W(110) (clean surface), surface W atom (bonded to 10 W, and to Cl of the adsorbate; 0.1 Å above the adsorbate-free surface's top heavy atom; one of 2 alike) beside the adsorbed product of the step MoO2Cl2 → MoOCl2* + O*, areal coverage of 0.88 per square nanometer
functional: r2SCAN ΔSCF on r2SCAN+rVV10 geometries
remark: its lab check passed, but had no case like this; the product may have lower forms
tungsten 4f7/2 electron binding energy below the Fermi level after calibration against a single experimental peak: 31.24 eV
W 4f7/2 CLS relative to the substrate component: -0.15 eV
initial-state contribution to the W 4f7/2 core-level shift relative to the substrate peak: 0.00 eV
final-state component of the W 4f7/2 CLS (referenced to the substrate line): -0.15 eV

zinc-blende aluminum arsenide, Zr at the Al position, defects of charge +1 at 1 × 10²⁰ cm⁻³, no scattering by free electrons or holes
functional: r2SCAN + T-matrix and Boltzmann transport
remark: this method missed its lab check on dopants that give free carriers
lattice thermal conductivity at 300 K with defect scattering from the mass difference only: 50.5 W m-1 K-1

anatase TiO2 with 1 La for Ti and 1 Ta for Ti in 8 formula units, lowest arrangement found, stress-free, space group P1, the ideal anatase cell's axes a ≤ b
functional: r2SCAN+rVV10
remark: this method missed its lab check; the cell is polar, so this may be a frozen ferroelectric's response
frequency of the soft mode polarized along a: 137 1/cm
soft-mode frequency along the b axis: 97 1/cm
frequency of the soft mode polarized along c: 352 1/cm
soft-mode fraction of the ionic dielectric constant along a: 0.13
proportion of the ionic dielectric response along b arising from the soft phonon: 0.26
soft-mode share of the c-axis lattice permittivity: 0.24

In-Zn-O in the amorphous phase (In:Zn at. ratio 1:2), O atom (bonded to 1 In and 3 Zn; 3.02 Å from the defect) at interstitial H (charge -1; as H on metal; nearest metals Zn at 1.6 Å, Zn at 1.8 Å, Zn at 2.3 Å, Zn at 3.1 Å and In at 3.3 Å)
functional: DFT-r2SCAN
remark: not checked against measurements; a learned potential made the glass; usually not the lowest form at this charge; includes a lasting rearrangement of the glass; without the cell's charged background, about 0.2 eV higher per unit of positive charge; with the core hole its sign may differ
initial-state contribution to the O 1s binding energy shift from the average over O atoms in the defect-free film: -0.45 eV
O 1s binding energy shift without final-state effects, relative to the same atom in the absence of the defect: -0.07 eV

S–Cs pair (neutral atoms, isolated), Cs → S (at rest), vs. E_lab, classical scattering on the repulsive part of V(r), lowest state found
functional: scalar-relativistic r2SCAN
remark: not checked against measurements
Sn at 515 eV: 774 eV Å²
Sn at 1544 eV: 1370 eV Å²
Sn at 5146 eV: 2220 eV Å²
Sn at 15437 eV: 3170 eV Å²

the gas-phase reaction AlH2(OH) → AlH2 + OH
functional: ωB97M(2)//PBE0-D3(BJ)
remark: not checked against measurements
bond-breaking enthalpy at 298 K: 545.4 kJ mol⁻¹

Si2N2O (space group Cmc21), N on O's site, charge +1, spin 1, about Cs symmetry, nucleus: Si with 4 N at 1.69 to 1.77 Å, 1.77 Å from the atom with the most spin, mean of 2 alike
functional: DD-PBE0 on HSE06 geometries
remark: HSE06, which gave the structure, may spread the hole too far
net spin within the atom's Voronoi cell: -0.016 electrons

MoNTa (space group P4/nmm)
functional: DFT-r2SCAN
remark: not checked against measurements; the lattice has imaginary phonons at 295 K in one or more functionals
percentage Ta s character of the projected density of states at the Fermi level: 2 %
Ta p-state weight in the summed PDOS at EF: 1 %
Ta d contribution to the projected density of states at the Fermi level: 45 %
percentage Mo s character of the projected density of states at the Fermi level: 1 %
Mo p-state weight in the summed PDOS at EF: 1 %
Mo d contribution to the projected density of states at the Fermi level: 44 %

Mg substituting for Ni at the Σ5 (310)[001] symmetric tilt grain boundary in NiAl with the CsCl structure, one impurity atom per 0.78 nm²
functional: DFT-PBEsol
remark: not checked against measurements
Rice-Wang change in work of separation per solute atom, solute left in its as-cleaved position (negative if embrittling): -1.59 eV

dissociation of SiI₃N(CH₃)₂* into SiI₂N(CH₃)₂* and I* on the Si-terminated TiSi(210) surface (lattice parameters b < c < a)
functional: harmonic transition-state theory on RPBE//rev-vdW-DF2
log10 k_fwd (s⁻¹) at 200 °C: 11.7
log10 k_fwd (s⁻¹) at 300 °C: 11.9
log10 k_fwd (s⁻¹) at 400 °C: 12.0
log10 of the reverse rate coefficient in s⁻¹ per surface site at 300 °C, for unit coverages of the reacting species: -0.6
reactive sticking coefficient at 300 °C (log10): -7.8

In-Zn-O in the amorphous phase (In:Zn at. ratio 1:3), Zn atom (neighbours O at 1.94, 1.96 and 1.98 Å; nearest metal Zn at 2.93 Å; 1.8 Å from the defect) with the most spin in its sphere at an O vacancy (charge +1; the missing O was bonded to 1 In and 3 Zn; nearest metals Zn at 1.8 Å, Zn at 2.0 Å, Zn at 2.4 Å, In at 2.6 Å and Zn at 3.1 Å)
functional: DFT-r2SCAN
remark: a learned potential made the glass; it may ionize in a larger cell; this form is never the stable one in HSE06
s contribution to the local spin moment in the PAW sphere: 0.042 electrons
l = 1 projected spin population in the atom's PAW augmentation sphere: 0.037 electrons
d-orbital spin population in the atom's PAW sphere: 0.003 electrons

gaseous MoBr
functional: ωB97M-V//PBE0-D3(BJ)
ground-state spin multiplicity: 6

low-density a-InGaZnO₄ (ρ = 5.24 g/cm³), In atom (bonded to 6 O; 3.85 Å from the defect) at an O vacancy holding one H (charge -1; as H on metal; the missing O was bonded to 2 In, 1 Ga and 1 Zn; nearest metals Zn at 1.8 Å, Ga at 1.9 Å, In at 2.0 Å, In at 2.6 Å and In at 3.8 Å)
functional: LAK on r2SCAN geometries
remark: such values missed their lab check, which had only other elements; a learned potential made the glass; it may ionize in a larger cell; metals trap two of the electrons, and in HSE06 such forms are almost never as stable as charge +1
¹¹⁵In nuclear quadrupole coupling constant (C_Q): -172 MHz

carbon-doped oxide (SiCOH) with one CH3 for every three Si (amorphous Si₃₀C₁₀O₅₅H₃₀ model), reaction Si-CH3 + H2 → Si-H + CH4 of one molecule with one Si-CH3 bond, attack at the Si of one SiO3C1 unit, 1.83 Å bond taken as typical, leaving C attached to 3 H and 1 Si at 109°, 111° and 113° to this bond
functional: PBE0-D3(BJ) on r2SCAN+rVV10 geometries
remark: the same calculation in r2SCAN+rVV10 missed its lab check on reaction energies; the glass is a bond-switching model
ΔEr (free gas + empty glass → reacted glass + free gaseous byproduct, < 0 if favorable): -0.02 eV

bare Ru(0001) slab, reaction tBuCOOH → C5H9O2* + H* (by C-H scission; tBuCOOH = pivalic acid), lateral cell area: 1.01 nm²
functional: RPBE//r2SCAN+rVV10
remark: not checked against measurements
energy change of reaction from isolated reactants to adsorbed products: 0.98 eV

wurtzite aluminum nitride, Os at the Al position, ground-state configuration in each charge state
functional: DFT-HSE06
remark: not checked against measurements
ΔEf (q = -1, EF = E_VBM) at a hydrostatic volume change ΔV/V0 = -1.5%: 120 meV
ΔEf (q = -1, EF = E_VBM) at a hydrostatic volume change ΔV/V0 = +1.5%: -119 meV
E_form(ε_biax = -2%) − E_form(ε_biax = 0), (001) plane, q = -1, EF = EV: 673 meV
E_form(ε_biax = +2%) − E_form(ε_biax = 0), (001) plane, q = -1, EF = EV: -694 meV
ΔE_form (-1% strain, uniaxial stress ∥ [100], q = -1, EF at VBM, most stable orientation): 122 meV
ΔE_form (+1% strain, uniaxial stress ∥ [100], q = -1, EF at VBM, most stable orientation): -131 meV

4H-SiC (space group P63mc), interstitial Ta, net spin 0 μB at charge +1 and 1 μB at charge 0
functional: DFT-r2SCAN
remark: a lower electronic state was found; from an extrapolated curve; such barriers missed their lab check, and real ones can be far lower
classical thermal barrier for electron capture from the 1D configuration-coordinate model, starting charge state +1: 0.10 eV

wurtzite AlN with Be on 12.5% of the cation sites and Zr on 12.5% of the cation sites, stress-free, one quasi-random Al36Be6Zr6N48 cell
functional: DFT-PBEsol
remark: linear only in small strains
piezoelectrically stiffened longitudinal sound velocity along the c axis: 9.14 km s⁻¹

gas-phase reaction CHF3 → CF3 + H
functional: a collision-limit estimate on ωB97M(2)//PBE0-D3(BJ) with Lindemann falloff
remark: not checked against measurements
log10 of an upper bound on the rate constant in s⁻¹ at 300 °C, in 100 Pa of N₂: -25.8

V_O defect in the interface region of a-Al₂O₃ on a-In₃GaZn₂O₈, 0.6 Å deep in a-In₃GaZn₂O₈ from interface 2, bonded to 1 Al, 1 Ga and 1 In, for EF at the valence band edge of a-In₃GaZn₂O₈ and O₂ molecules as the reservoir
functional: HISS
remark: one site in one model; not checked against measurements
E_form(q = +1): 2.32 eV
E_form(q = 0): 5.30 eV

Si-N bond scission by aqueous H₂SO₄ in Si(NH₂)₂(OH)-NHSiH₃ (a model cluster for Si3N4), extra explicit H2O: 3, etchant: 1 mol/L, preassociated, mechanism: associative
functional: LC-ωPBE-D3(BJ)/SMD//B3LYP-D4
remark: this method missed its lab check; the change with temperature is unreliable; probably overstates the barrier, as another protonated group would leave first; ωB97M-V's Si-N barriers are far below those from measured etch rates
base-10 logarithm of the per-bond Eyring rate in s⁻¹ at 80 °C and a pre-associated etchant concentration of 1 mol L⁻¹: 7.6
base-10 logarithm of the per-bond Eyring rate in s⁻¹ at 160 °C and a pre-associated etchant concentration of 1 mol L⁻¹: 8.5

gas-phase reaction SnCl3(hmds) → SnCl3 + hmds, hmds: bis(trimethylsilyl)amido
functional: a collision-limit estimate on ωB97M(2)//PBE0-D3(BJ)
remark: not checked against measurements
log₁₀ of the upper-bound high-pressure-limit rate coefficient in s⁻¹ at 200 °C: -16.6
log₁₀ of the upper-bound high-pressure-limit rate coefficient in s⁻¹ at 300 °C: -10.1
log₁₀ of the upper-bound high-pressure-limit rate coefficient in s⁻¹ at 400 °C: -5.4

Au (gold) (space group Fm3̄m), free-standing [110] nanowire (d = 0.48 nm), 3-atom repeat unit
functional: PBEsol on rescaled r2SCAN geometries
Fermi-level DOS per atom: 0.547 states/(eV atom)

gaseous PbCl, name: lead monochloride
functional: B2GP-PLYP-D3(BJ)//ωB97X-D3(BJ)
remark: not checked against measurements
IP_vert: 7.46 eV
adiabatic ionisation potential (AIP): 7.39 eV
vertical first electron affinity: 1.03 eV
EA (adiabatic): 1.19 eV
negative-ion vertical detachment energy: 1.26 eV

Ta on Pt's site in free-standing monolayer 1T-PtSe2
functional: rev-vdW-DF2
remark: a lower bound, as the guest's own compounds aren't counted; not checked against measurements
E_f (q = 0, Pt-rich, μ_Ta = μ(bcc Ta)): -0.43 eV
E_f (q = 0, Se-rich, μ_Ta = μ(bcc Ta)): -1.31 eV

reaction Rh(EtCp)(chd)* → Rh(EtCp)* + chd* on Rh(211), chd: 1,3-cyclohexadiene
functional: harmonic transition-state theory on r2SCAN+rVV10//rev-vdW-DF2
remark: the same calculation in rev-vdW-DF2 missed its lab check on barriers; DFT didn't follow the whole path; the slab's lower magnetic state isn't used
log10 k_fwd (s⁻¹) at 200 °C: 12.2
log10 k_fwd (s⁻¹) at 300 °C: 12.5
log10 k_fwd (s⁻¹) at 400 °C: 12.7
log10 of the reverse rate coefficient in s⁻¹ per surface site at 300 °C, for unit coverages of the reacting species: -3.4
reactive sticking coefficient at 300 °C (log10): 0.0

alpha-phase Al₂O₃ with a clean exposed (0001) plane, ordered monolayer of the carboxylic acid C11H5F17O2 (R-COOH → RCOO* + H*, R = 1H,1H,2H,2H-perfluorodecyl, H* on a surface anion), coverage 2.56 molecules nm⁻², 1 per surface cell
functional: optB88-vdW on rev-vdW-DF2 geometries
remark: this kind of calculation missed its lab check; such changes were mostly too negative
coating-induced vacuum level shift without band bending: 0.38 eV

gas-phase reaction SiMe3(NHSiMe3) + H2O → SiMe2(NHSiMe3)(OH) + CH4
functional: transition-state theory on ωB97M-V//PBE0-D3(BJ)
remark: not checked against measurements; the barrier from the reactants' complex may be much higher
log10 of the rate per molecule in s⁻¹ at a co-reactant partial pressure of 100 Pa and 200 °C: -18.7
log10 of the rate per molecule in s⁻¹ at a co-reactant partial pressure of 100 Pa and 300 °C: -15.2
log10 of the rate per molecule in s⁻¹ at a co-reactant partial pressure of 100 Pa and 400 °C: -12.7

amorphous SiO2 with 4.1 OH per nm², tetrakis(dimethylamido)hafnium adsorbed on a full inhibitor layer of pivalic acid (bound by tBuCOOH + OH* → C5H9O2* + H2O; 2.8 per nm²), less one molecule per cell,, 1.45 nm² cell, gas at 10 Pa
functional: transition-state theory on r2SCAN+rVV10
remark: not checked against measurements; one patch of a glass that a learned potential made; the slab has a lower form; with estimated vibrations
log₁₀ of the equilibrium fractional surface coverage of the undissociated molecule at 250 °C, reactions excluded: -7.0

cubic yttrium oxide, pair made of interstitial O and interstitial O, ground-state configuration in each charge state
functional: DFT-r2SCAN
remark: the pair may not be bound; one charge would lose its carrier to a band; not checked against measurements
trap level Et − Ev (+/2+): -0.26 eV
pressure coefficient of ε(+2/+1) − EV: -11 meV/GPa
pressure coefficient of EC − ε(+2/+1): 38 meV/GPa

N_O in amorphous In-Ga-Zn-O (In:Ga:Zn = 2:2:1), O site, originally CN = 3 with r(O–Ga) = 1.85, 1.86 Å and r(O–In) = 2.25 Å
functional: HISS
remark: a learned potential made the glass; not checked against measurements, and a related check on crystals missed; a single hole may be bound too weakly; one site in one model
trap depth Ec − Et (0/+): 1.80 eV
trap depth Ec − Et (-/0): 0.88 eV
trap level Et − Ev (0/+): 1.58 eV
trap level Et − Ev (-/0): 2.50 eV

gas-phase reaction [Al(NHtBu)3]2 → 2 Al(NHtBu)3
functional: a collision-limit estimate on ωB97M(2)//PBE0-D3(BJ)
remark: not checked against measurements
log₁₀ of the upper-bound high-pressure-limit rate coefficient in s⁻¹ at 200 °C: -2.6
log₁₀ of the upper-bound high-pressure-limit rate coefficient in s⁻¹ at 300 °C: 1.6
log₁₀ of the upper-bound high-pressure-limit rate coefficient in s⁻¹ at 400 °C: 4.5